First-principles data

melt-quenched amorphous InGaZnO$_{4}$ (quench rate 270 K/ps), Ga atom (bonded to 4 O; 2.58 Å from the defect) at interstitial H (charge +1; as a hydroxyl; nearest metals Ga at 2.4 Å, Zn at 2.6 Å, Ga at 2.6 Å, In at 2.7 Å and In at 2.7 Å); LAK on r²SCAN geometries (remark: such values missed their lab check; a learned potential made the glass); nuclear quadrupole coupling constant C_Q of ⁷¹Ga 19.4 MHz
antipolar Pbca-ZrO$_{2}$ with 6.25% of the host cations replaced by titanium, +2% biaxial strain relative to the polar phase's (111) plane, lowest-energy orientation for this phase, one Zr$_{30}$Ti$_{2}$O$_{64}$ SQS cell; DFT-r2SCAN (remark: not checked against measurements); smallest pseudocubic lattice constant 5.077 Å; intermediate pseudocubic lattice constant 5.123 Å; longest cell edge in the pseudocubic setting 5.308 Å